Calculated properties

1. C in Fd-3m, in tension along [100], other stresses relaxed: GGA-PBEsol tensile Cauchy stress σ at a strain of 30% 203.7 GPa, tensile Cauchy stress σ at a strain of 32.5% 209.2 GPa, tensile Cauchy stress σ at a strain of 35% 212.9 GPa, tensile Cauchy stress σ at a strain of 37.5% 214.5 GPa, tensile Cauchy stress σ at a strain of 40% 212.7 GPa, tensile Cauchy stress σ at a strain of 42.5% 209.9 GPa
2. SrNiGe2 in Cmcm, r2SCAN structure, axes c < a < b: r2SCAN + Boltzmann transport with a constant relaxation time (remark: this method missed its lab check on Hall coefficients for a constant mean free path; a component's sign depends on the scattering that is assumed; so anisotropic that a polycrystal's value can lie far from the mean) weak-field ordinary Hall coefficient at 295 K with the magnetic field along the a axis 3.34 ×10⁻¹⁰ m³/C, low-field ordinary Hall constant at 295 K for a field applied along the b direction (positive if hole-like) 0.430 ×10⁻¹⁰ m³/C, ordinary Hall coefficient R<sub>0</sub> in the low-field limit (T = 295 K, H ∥ c, negative for electrons) 0.320 ×10⁻¹⁰ m³/C, low-field ordinary Hall constant at 295 K, averaged over field directions (positive if hole-like) 1.36 ×10⁻¹⁰ m³/C
3. a-InGaZnO<sub>4</sub>, Zn atom (bonded to 5 O; 3.78 Å from the defect) at an O vacancy holding one H (charge +1; as H on metal; the missing O was bonded to 3 In and 1 Ga; nearest metals Ga at 1.9 Å, In at 2.2 Å, In at 2.4 Å, In at 2.6 Å and Ga at 3.6 Å): HSE06 on r2SCAN geometries (remark: such values missed their lab check; a learned potential made the glass; the sign means little, as η is near 1) ⁶⁷Zn NQCC (C_Q) -13.7 MHz
4. AlB2-type NbB<sub>2</sub> in P6/mmm: r²SCAN (remark: not checked against measurements) ρ₀λ product along a (constant mean free path approximation) 6.10 ×10⁻¹⁶ Ω m², product of bulk resistivity and electron mean free path for current along c, with constant mean free path 5.88 ×10⁻¹⁶ Ω m², direction-averaged ρ₀λ product (constant mean free path approximation) 6.03 ×10⁻¹⁶ Ω m²
5. gaseous (COF)2, name: oxalyl fluoride: ωB97M-V//ωB97X-D3(BJ) ΔE for cation relaxation from the neutral equilibrium structure -0.45 eV, anion energy change on optimisation from the neutral molecule's geometry -0.65 eV
6. AsOBr → AsO + Br (gas phase): CCSD(T)//ωB97X-D3(BJ) (remark: not checked against measurements) bond dissociation energy at 0 K 2.78 eV
7. diamond-cubic Ge in Fd-3m, As on Ge's site: HSE (remark: this method missed its lab check) highest stable defect charge state 1 e, lowest stable defect charge state 0.00 e
8. the gas-phase dissociative ionization e⁻ + GaMe2(SiMe3) → GaMe(SiMe3)⁺ + CH3 + 2 e⁻: ωB97M-V//ωB97X-D3(BJ) (remark: not checked against measurements) thermodynamic energy threshold E<sub>thr</sub> at 0 K 8.53 eV
9. θ-CuAl<sub>2</sub>/F/θ-CuAl<sub>2</sub> stack ((110) leads, Al-terminated bottom lead, Al<sub>2</sub>-terminated top lead, 8.2 F atoms/nm²), listed from the bottom up, close-packed rows parallel: LAK + Landauer transport (remark: the same calculation in r2SCAN missed its lab check on sharp joins of pure metals; an idealized interface) areal resistance 1.29 fΩ m², 1 − T̄ (T̄ = mean electron transmission probability) 53.3 %, area-normalized Landauer conductance 0.4114 ×10¹⁵ S/m²
10. rutile cell of 8 TiO<sub>2</sub> formula units with 4 Ti replaced with Al and 2 O atoms removed, lowest arrangement found, stress-free, space group P1, the ideal rutile cell's axes a ≤ b: DFT-LDA (remark: the same calculation in r2SCAN+rVV10 missed its lab check; the rutile cell is probably only metastable; undoped rutile TiO2 comes out much too soft) frequency of the soft mode polarized along a 130 cm-1, soft-mode frequency (E ∥ b) 115 cm-1, soft-mode frequency along the c axis 394 cm-1, fractional soft-mode contribution to ε<sub>ion</sub> along a 0.20, soft-mode fraction of the ionic dielectric constant along b 0.28, soft-mode fraction of the ionic dielectric tensor component ε<sub>ion</sub>,cc 0.17
11. IrCl2⁺ + Cl + 2e⁻ channel in electron ionization of gaseous IrCl3: ωB97M-V//ωB97X-D3(BJ) (remark: not checked against measurements) thermodynamic energy threshold E<sub>thr</sub> at 0 K 12.41 eV
12. two-atom system of uncharged Li and Fe in free space, lowest electronic state found, the interaction energy over the bare nuclei's repulsion: scalar-relativistic r2SCAN (remark: not checked against measurements) interatomic screening function at 0.3 Å separation 0.188, interatomic screening function at 0.35 Å separation 0.149, interatomic screening function at 0.4 Å separation 0.119, interatomic screening function at 0.45 Å separation 0.0971, interatomic screening function at 0.5 Å separation 0.0804, interatomic screening function at 0.6 Å separation 0.0560
13. a-In–Ga–Zn–O with cation ratio In:Ga:Zn = 4:2:3, O atom (bonded to 2 In and 1 Ga; 3.09 Å from the defect) at an O vacancy holding one H (charge -1; as H on metal; the missing O was bonded to 2 In and 1 Ga; nearest metals In at 1.9 Å, In at 2.1 Å, Ga at 2.9 Å, In at 3.1 Å and Ga at 3.2 Å): LAK on r2SCAN geometries (remark: such values missed their lab check; a learned potential made the glass; it may ionize in a larger cell; metals trap two of the electrons, and in HSE06 such forms are almost never as stable as charge +1; includes a lasting rearrangement of the glass) ¹⁷O quadrupolar coupling constant C_Q 4.88 MHz
14. clean (110) facet of W, reaction MoCl5 → MoCl4* + Cl* at a full inhibitor layer of butylamine (bound by BuNH2 → C4H10N* + ½ H2; 6.1 per nm²), 1.48 nm² cell, gas at 10 Pa: transition-state theory on rev-vdW-DF2//r2SCAN+rVV10 (remark: not checked against measurements; each molecule is taken to wait as the bound ion; from a constrained structure, not a true saddle; the adsorbed precursor is ionized, so this holds only at about one per cell; the final products' energy is unknown; the top may be a constrained point on the way into the layer; with estimated vibrations) log10 of the net rate per site in s⁻¹ at 250 °C, ignoring competing reactions -19.8, log10 of the net rate per site in s⁻¹ at 400 °C, ignoring competing reactions -15.6, log10 of the net rate per site in s⁻¹ at 550 °C, ignoring competing reactions -12.9
15. originally adsorbate-free (111) facet of bixbyite In<sub>2</sub>O<sub>3</sub> after an uptake of 5.1 HF per nm², removal of one surface atom as InF3(g), 1.78 nm² cell: r2SCAN+rVV10 (remark: not checked against measurements; a rebuilt layer, which a real surface needn't reach; an upper bound) lowest-energy removal cost among the sites examined, any ligands taken off the surface 5.26 eV
16. β-Si3N4(0001) with 6.0 NH2 and 6.0 NH per nm², etch step (*N)2(*NH)ZrF + H2O(g) → (*N)2ZrF(OH)···*NH2 (H2O adding across the Zr-N back bond (to *NH); Zr in place of the reacting Si atom; the site also has a dative bond to *NH), 1.50 nm² cell: RPBE//r2SCAN+rVV10 (remark: r2SCAN+rVV10 missed its lab check on barriers) activation barrier relative to the adsorbed reactants 0.47 eV, relative TS energy (separated reactants = 0) 0.46 eV, reverse barrier 0.81 eV
17. the reactant complex of the gas-phase reaction Al(CH3)3 + cyclo[NHSiH2NHSiH2] → Al(NHSiH2NHSiH2CH3)(CH3)2, singlet; second reactant: a molecular model of a silazane ring of two Si; surface modeled: silicon nitride: r2SCAN-D4//ωB97X-D3(BJ) (remark: not checked against measurements; a structure keeps a stray imaginary mode) enthalpy change from the free reactants at 298 K -86.5 kJ mol⁻¹
18. gas-phase dissociative ionization e⁻ + GeH2(PMe3) → GeH2⁺ (as loosely held pieces) + PMe3 + 2 e⁻: PBE0-D3(BJ)//ωB97X-D3(BJ) (remark: not checked against measurements) thermodynamic energy threshold E<sub>thr</sub> at 0 K 10.43 eV
19. Mo in Im-3m, Mg on Mo's site at the top of the slip by 1/2[11-1] on (112): RPBE on r2SCAN geometries (remark: not checked against measurements) segregation energy at the site closest to the fault plane (negative = bound) -0.377 eV
20. SiH<sub>3</sub>CH<sub>3</sub>* on NiSi(010) (Ni/Si termination, cell with b < a < c): detailed balance with unit sticking on r2SCAN+rVV10//rev-vdW-DF2 (remark: the same calculation in rev-vdW-DF2 missed its lab check on binding energies) log10(k<sub>d</sub>/s⁻¹) for desorption at 200 °C 5.5, log10(k<sub>d</sub>/s⁻¹) for desorption at 300 °C 7.4, log10(k<sub>d</sub>/s⁻¹) for desorption at 400 °C 8.7
21. P segregated to the coincidence interface between Ru(0001) and Ta-terminated TaN(0001) in the WC structure, one solute atom per 1.01 nm², matched at 16:13 surface cells, rotated by 13.9°, TaN strained by 2.2% and 2.2%: RPBE (remark: not checked against measurements; an idealized interface, with no sites tried inside the TaN) energy change on moving the solute from a substitutional site in bulk Ru to the most stable segregation site -1.40 eV
22. reaction Ru(cymene)(tmm)* → Ru(cymene)* + tmm* on Ru(0001) precovered with 10.1 H per nm², 1.59 nm² cell, cymene: p-cymene, tmm: trimethylenemethane: harmonic transition-state theory on optB88-vdW//rev-vdW-DF2 (remark: the same calculation in rev-vdW-DF2 missed its lab check on clean surfaces' barriers; the search may have missed a lower arrangement of the layer; the path may rise further; any barrier to entering the layer is left out; only an estimate, as no saddle converged; may be too fast, as any rise to the separated fragments isn't counted) log10 of the probability of reaction per impinging gas molecule at 300 °C, provided the layer does not block it 0.0
23. fluorine incorporated in place of oxygen in an amorphous In-Zn-O network (In-to-Zn ratio of 1 to 1), charge -1, as a fluoride ion, with two electrons trapped near it, with F bonded to Zn at 2.00 Å, In at 2.19 Å, Zn at 2.43 Å: r²SCAN (remark: a learned potential made the glass; in a larger cell the conduction band may take its electrons) highest harmonic vibrational frequency of the defect atoms (host fixed) 332 cm-1, Bader partial charge on that fluorine -0.80 e
24. single W atom adsorbed on a suspended 2H-WS<sub>2</sub> monolayer: dielectric-dependent range-separated hybrid r2SCAN (remark: the same atoms are lower as another defect; such values missed their lab check) trap level E<sub>t</sub> − E<sub>v</sub> (+/0) 1.07 eV, trap depth E<sub>c</sub> − E<sub>t</sub> (+/0) 1.86 eV, vacuum-aligned ε(+1/0) -5.36 eV, trap level E<sub>t</sub> − E<sub>v</sub> (0/-) 2.37 eV, trap depth E<sub>c</sub> − E<sub>t</sub> (0/-) 0.55 eV, vacuum-aligned ε(0/-1) -4.06 eV
25. HfAu intermetallic in P4/nmm, r2SCAN structure: r2SCAN + SOC ρ₀λ product along a (constant mean free path approximation) 12.4 ×10⁻¹⁶ Ω m², product of bulk resistivity and electron mean free path for current along c, with constant mean free path 25.1 ×10⁻¹⁶ Ω m², constant-mean-free-path ρλ (harmonic mean over the three principal axes) 14.9 ×10⁻¹⁶ Ω m²
26. Au<sub>3</sub>In<sub>2</sub> intermetallic in P-3m1, r2SCAN structure: r2SCAN + Boltzmann transport with a constant relaxation time (remark: this method missed its lab check on Hall coefficients for a constant mean free path; the lattice has imaginary phonons at 295 K in one or more functionals) weak-field ordinary Hall coefficient at 295 K with the magnetic field along the a axis 0.913 ×10⁻¹⁰ m³/C, ordinary Hall coefficient R<sub>0</sub> in the low-field limit (T = 295 K, H ∥ c, negative for electrons) 0.852 ×10⁻¹⁰ m³/C, low-field ordinary Hall constant at 295 K, averaged over field directions (positive if hole-like) 0.892 ×10⁻¹⁰ m³/C
27. the gas-phase dissociative electron attachment e⁻ + AlCl2(NSi2H6) → AlCl2⁻ + NSi2H6: B2GP-PLYP-D3(BJ)//ωB97X-D3(BJ) (remark: not checked against measurements) thermodynamic energy threshold E<sub>thr</sub> at 0 K 2.62 eV
28. amorphous In-Ga oxide (In:Ga = 3:1), O atom (bonded to 2 In and 1 Ga at 1.94 to 2.12 Å), defect-free, quenched sample 4: r2SCAN with semicore states (remark: such values missed their lab check; a learned potential made the glass) ¹⁷O quadrupolar coupling constant C_Q 4.82 MHz
29. a-In–Ga–Zn–O with cation ratio In:Ga:Zn = 1:4:1, O atom (bonded to 2 In and 2 Ga; 3.34 Å from the defect) at interstitial H (charge -1; as H on metal; nearest metals In at 1.9 Å, In at 2.0 Å, Zn at 2.8 Å, In at 2.9 Å and Ga at 3.2 Å): r²SCAN (remark: such values missed their lab check; a learned potential made the glass; usually not the lowest form at this charge) ¹⁷O quadrupolar coupling constant C_Q -3.03 MHz, asymmetry parameter of the nuclear quadrupole interaction 0.29
30. WCl5 adsorbed on α-quartz SiO2(0001) with 9.7 geminal silanols per nm², coverage 0.70 per nm², intact: r2SCAN+rVV10 (remark: this method missed its lab check) adsorption energy E<sub>ads</sub> (negative = exothermic) -0.99 eV
31. Si nitride Si-N bond cleavage by F⁻ (Si(NHSiH<sub>3</sub>)(OH)<sub>2</sub>-NHSiH<sub>3</sub> cluster, water as solvent), 3 further explicit waters, etchant at 1 mol/L, associative path: ωB97M-V/C-PCM//B3LYP-D4 (remark: this method missed its lab check; the change with temperature is unreliable; ωB97M-V's Si-N barriers are far below those from measured etch rates) log10 of the pseudo-first-order Eyring rate constant per bond in s⁻¹ at 80 °C and 1 mol/L etchant 0.9
32. Ta<sub>2</sub>Si (tantalum silicide) in I4/mcm, Si on the Ta site: r2SCAN + defect scattering theory (remark: not checked against measurements; spin-orbit coupling would change it) direction-averaged residual resistivity per atomic percent in the dilute limit 32.9 μΩ cm per at.%, residual resistivity increase per at.% of defects along [100], dilute limit 36.8 μΩ cm per at.%, out-of-plane (c-axis) residual resistivity per at.%, dilute limit 25.1 μΩ cm per at.%